Computed values

Compound; Space group; Case; Method; Remark; Result
amorphous InGaZnO4 of low density (4.75 g/cm³); -; "O atom (neighbours Ga at 1.83 Å (which has 4 O), Ga at 1.87 Å (4 O), Zn at 2.02 Å (4 O); 2.53 Å from the defect) at an O vacancy holding one H (charge -1; as H on metal; the missing O was bonded to 2 In and 1 Zn; nearest metals In at 2.1 Å, In at 2.1 Å, Zn at 2.2 Å, Zn at 2.7 Å and Zn at 3.6 Å)"; LAK on r2SCAN geometries; "such values missed their lab check; a learned potential made the glass; metals trap two of the electrons, and in HSE06 such forms are almost never as stable as charge +1"; "quadrupole coupling C_Q of ¹⁷O 4.28 MHz; field-gradient asymmetry η 0.54"
clean (110) surface of W; -; "reaction SiMe3* → SiMe2* + Me* (further dissociation; following SiMe3(NMe2) → SiMe3* + NMe2*; the grafted Si is bonded to three W of the surface), 1.13 nm² supercell"; RPBE//r2SCAN+rVV10; not checked against measurements; "activation barrier 0.49 eV; reverse barrier 0.37 eV"
isolated system of one neutral lithium atom and one neutral tungsten atom; -; putative electronic ground state; scalar-relativistic r2SCAN; -; "energy of the next electron configuration found above the lowest (1.5 Å apart) 0.01 eV; energy of the next electron configuration found above the lowest (1.6 Å apart) 0.44 eV; energy of the next electron configuration found above the lowest (1.8 Å apart) 0.76 eV"
amorphous 4:2:3 indium-gallium-zinc oxide; -; "In atom (bonded to 5 O; 2.62 Å from the defect) at interstitial H (charge +1; as a hydroxyl; nearest metals Zn at 2.5 Å, In at 2.6 Å, Ga at 2.6 Å, In at 3.3 Å and Ga at 3.4 Å)"; HSE06 on r2SCAN geometries; "such values missed their lab check, which had only other elements; a learned potential made the glass; includes a lasting rearrangement of the glass"; quadrupole coupling C_Q of ¹¹⁵In 223 MHz
amorphous 2:3:1 indium-gallium-zinc oxide; -; "O atom (bonded to 2 In and 1 Ga; 1.64 Å from the defect) at interstitial H (charge -1; as a hydroxyl; nearest metals Zn at 2.5 Å, Ga at 2.6 Å, In at 2.8 Å, In at 2.9 Å and In at 3.0 Å)"; LAK on r2SCAN geometries; "such values missed their lab check; a learned potential made the glass; metals trap two of the electrons, and in HSE06 such forms are almost never as stable as charge +1; includes a lasting rearrangement of the glass"; quadrupole coupling C_Q of ¹⁷O 3.49 MHz
CHCOH/Ni(111); -; -; optB88-vdW//rev-vdW-DF2; the same calculation in rev-vdW-DF2 missed its lab check on binding energies; "harmonic free energy of adsorption at 10 Pa (200 °C) -1.78 eV; harmonic free energy of adsorption at 10 Pa (300 °C) -1.50 eV; harmonic free energy of adsorption at 10 Pa (400 °C) -1.23 eV"
gas-phase ligand-exchange reaction Si(CH3)4 + Zn(C2H5)2 → Si(CH2CH3)(CH3)3 + Zn(C2H5)(CH3); -; -; ωB97M-V//ωB97X-D3(BJ); not checked against measurements; activation enthalpy at 298 K (from separated reactants, singlet path) 205.1 kJ/mol
cubic dysprosia; -; P on the O site (P_O); DD-RSH-CAM; -; "distance from the P atom to its nearest neighbour, O (charge +5) 1.56 Å; displacement of the P atom from the lattice site (charge +5) 2.38 Å; distance from the P atom to its nearest neighbour, O (charge +1) 1.73 Å; displacement of the P atom from the lattice site (charge +1) 1.47 Å; distance from the P atom to its nearest neighbour, Dy (charge -1) 2.50 Å; displacement of the P atom from the lattice site (charge -1) 0.63 Å"
amorphous indium-zinc oxide (1:2 In:Zn); -; In atom (bonded to 6 O at 2.12 to 2.23 Å), defect-free quenched configuration #2; HSE06 on r2SCAN geometries; "such values missed their lab check, which had only other elements; a learned potential made the glass; the sign means little, as η is near 1"; quadrupole coupling C_Q of ¹¹⁵In 128 MHz
gas-phase reaction BHBr2 → BBr + HBr; -; -; optB88-vdW//PBE0-D3(BJ); not checked against measurements; reaction enthalpy at 298 K 342.8 kJ/mol
amorphous indium-zinc oxide (1:5 In:Zn); -; "O atom (bonded to 3 In and 1 Zn; 3.73 Å from the defect) at interstitial H (charge -1; as a hydroxyl; nearest metals Zn at 2.4 Å, Zn at 2.5 Å, Zn at 2.5 Å, Zn at 2.5 Å and Zn at 2.6 Å)"; HSE06 on r2SCAN geometries; "such values missed their lab check; a learned potential made the glass; it may ionize in a larger cell; metals trap two of the electrons, and in HSE06 such forms are almost never as stable as charge +1"; quadrupole coupling C_Q of ¹⁷O 3.53 MHz
loss of H⁺ from gas-phase SnH2(AsH3)⁺ leaving neutral SnH(AsH3); -; -; ωB97M-V//ωB97X-D3(BJ); not checked against measurements; dissociation energy at 0 K 8.65 eV
(111)[1-10] symmetrical tilt grain boundary in C11b MoSi2; -; -; r²SCAN; not checked against measurements; work of separation 2.98 J/m²
monoclinic HfO2; P21/c; Cr on Hf's site, in its lowest form at each charge; r²SCAN; not checked against measurements; "transition level above valence band (0/-1) 1.14 eV; pressure coefficient of the transition level's height above the valence band (0/-1) 14 meV/GPa; pressure coefficient of the transition level's depth below the conduction band (0/-1) -9 meV/GPa"
N on O's site in amorphous In-Ga-Zn oxide (In:Ga:Zn = 3:1:2); -; -; HISS; "a learned potential made the glass; not checked against measurements, and a related check on crystals missed; a single hole may be bound too weakly"; standard deviation over sites of the effective correlation energy U 1.12 eV
isolated system of one neutral krypton atom and one neutral zirconium atom; -; most stable electronic state found, E = 0 for the dissociated atoms; scalar-relativistic PBE0; not checked against measurements; "interaction energy (1.3 Å apart) 61.98 eV; interaction energy (1.4 Å apart) 42.56 eV; interaction energy (1.5 Å apart) 29.43 eV; interaction energy (1.6 Å apart) 20.43 eV; interaction energy (1.8 Å apart) 9.766 eV; interaction energy (2 Å apart) 4.559 eV"